Calculations on the random-alloy phase of Nb$_{0.5}$Ti$_{1.5}$GaC in P6$_{3}$/mmc with DFT (r2SCAN) yield a mixing enthalpy of -15.5 meV/atom, a regular-solution interaction parameter of -0.166 eV per shared site, a crystallographic density D$_{x}$ of 6.01 g/cm^3 and a volume in excess of the Vegard's law prediction of -0.1 %. Calculations on Vac$_\text{Cu}$ in cuprite (Cu$_{2}$O) with hybrid DFT (HSE06) (remark: shallow levels aren't counted) yield a lowest stable net charge of -1 e. With DD-RSH-CAM, we obtain for C on O's site in ZnSeO3 in Pnma (site 8d at 0.19 0.08 0.37) (remark: further charges may be stable) a (4+/2+) thermodynamic transition level above the valence band edge of 2.38 eV, a (4+/2+) thermodynamic transition level below the conduction band edge of 3.95 eV, a (2+/0) thermodynamic transition level above the valence band edge of 2.95 eV, a (2+/0) thermodynamic transition level below the conduction band edge of 3.37 eV, a (0/-) thermodynamic transition level above the valence band edge of 3.16 eV and a (0/-) thermodynamic transition level below the conduction band edge of 3.16 eV. With hybrid DFT (HSE06), we obtain for a vacancy of In next to interstitial H in bixbyite In2O3 in Ia-3 (remark: the host may rearrange around v_In–H_i(+2); the host may rearrange around v_In–H_i(+1)) a (2+/+) thermodynamic transition level above the valence band edge of 0.55 eV and a (2+/+) thermodynamic transition level below the conduction band edge of 2.05 eV.